First-principles data

With r2SCAN+rVV10, we obtain for Cd14GeTe16 (Pmm2) a lowest optical vibration at Γ of 24 cm⁻¹ and a highest vibration at Γ, with the longitudinal shift of 236 cm⁻¹.
Calculations on La6(NH2)2As5 (C2/m, no. 12) with r2SCAN+D4 yield a bulk modulus of 39 GPa.
Calculations on Mo3Zn2N (P4132) with DFT-r2SCAN yield a shear modulus of 112 GPa and a Young's modulus of 292 GPa.
Calculations on the NiPd4 (121) surface (I4/m, no. 87) (slab: large) with RPBE yield an adsorption energy of H by RPBE of -0.37 eV, an adsorption energy of O by RPBE of 1.02 eV and an adsorption energy of H less that of O by RPBE of -1.39 eV.
Calculations on YCuZn2O4 (P-3m1, no. 164) with DFT-r2SCAN yield a net moment of 0.00 μB/atom.
Calculations on Pb3Ir3O11 (Pn-3, no. 201) (spin polarization neglected) with DFT-r2SCAN yield a density of 10.57 g/cm³, a cohesive energy of 4.58 eV/atom and a states at Fermi level of 0.676 per eV per atom.
Calculations on the Ac3AsS3 (11-20) surface (R3c, no. 161) with DFT-r2SCAN yield a surface energy of 0.88 J/m2.
With DFT-r2SCAN, we obtain for low quartz (SiO2) a hole self-trapping energy of 0.68 eV and a depth of the self-trapped hole's level of 2.06 eV.